Simulation summary

Formula & Space group & System & Method & Result \\
\hline
Rb$_{4}$KF$_{5}$ & I4/m & - & DFT-PBEsol & calculated band gap 5.68 eV \\
Heusler HfCu$_{2}$Al & - & neutral $\mathrm{Cu_{Al}}$, 32-atom supercell & r2SCAN+SOC & DOS within ~0.4 eV of E$_{F}$ 0.256 states/eV per atom \\